Computed values

Within HSE06 ΔSCF on r2SCAN geometries, a Zn atom (neighbours O at 1.95, 1.96, 1.99 and 2.01 Å; nearest metal In at 2.89 Å; 2.93 Å from the defect) at interstitial H (charge +1; as a hydroxyl; nearest metals Ga at 2.4 Å, Zn at 2.5 Å, In at 2.9 Å, Zn at 2.9 Å and Zn at 3.0 Å) in amorphous InGaZnO4 of low density (5.24 g/cm³) (remark: not checked against measurements; a learned potential made the glass; includes a lasting rearrangement of the glass; without the cell's charged background, about 0.2 eV higher per unit of positive charge) is found to have a ΔBE(Zn 2p) relative to the Zn mean in the defect-free film of 0.30 eV.